DFT (LDA) run on Hg2ZnSeTe2 in Imm2, -3.6% uniaxial strain along [100], other dimensions held finished: strain energy per atom = 10.26 meV per atom, stress along the uniaxial loading direction (positive for tension) = -3.097 GPa
AM05 run on Ag2Ga2GeO6 in C2/m finished: calculated bandgap = 1.0 eV
DFT-r2SCAN run on LuCuO2 in P6_3/mmc (remark: without LO-TO splitting) finished: maximum zone-center phonon frequency (no LO-TO splitting) = 747 1/cm
MACE-MPA-0+D3(BJ) (machine-learned potential) run on Sr2P2O2S3 in C2/m finished: average volume per atom = 19 Å^3/atom